RPA@r2SCAN predicts that TiZnGa [#187] has a formation energy of -0.4 eV/atom.